Computed values

We ran r2SCAN meta-GGA on Ti₄Co₇Ge₄ [Fd-3m, cubic] and found that its magnetic moment per atom is 0.33 μB per atom.
When monoclinic CuO [C2/c, monoclinic] is calculated with r²SCAN+U, the magnetic moment per atom is 0.00 μB per atom.
We ran r2SCAN meta-GGA on Gd2S3-type Y₂O₃ and found that its magnetic moment per atom is 0.00 μB per atom.
We ran r²SCAN+rVV10 on Sn₂SiS₄ [P2₁/c, monoclinic] and found that its magnetic moment per atom is 0.00 μB per atom.
We ran r²SCAN+rVV10 on CsNi₂Te₃ [R-3m, rhombohedral] and found that its magnetic moment per atom is 0.00 μB per atom.
We ran r2SCAN meta-GGA on Pt₂ZnAl₂Si [I-42d, tetragonal] and found that its magnetic moment per atom is 0.00 μB per atom.
We ran r2SCAN meta-GGA on Zr₃Au₄Sn₄ [P-43m, cubic] and found that its magnetic moment per atom is 0.00 μB per atom.
When La₂Cu₂Te₃Se [P-1, triclinic] is calculated with r2SCAN meta-GGA, the magnetic moment per atom is 0.00 μB per atom.
When Ba₂ZnSi₃ [P6/mmm, hexagonal] is calculated with r²SCAN+rVV10, the magnetic moment per atom is 0.00 μB per atom.
We ran r2SCAN meta-GGA on Zr₅Ge₄ [P4/m, tetragonal] and found that its magnetic moment per atom is 0.00 μB per atom.
When TaRu₂ [P6₃/mmc, hexagonal] is calculated with r2SCAN meta-GGA, the magnetic moment per atom is 0.00 μB per atom.
We ran r2SCAN meta-GGA on crocoite (PbCrO₄) and found that its magnetic moment per atom is 0.00 μB per atom.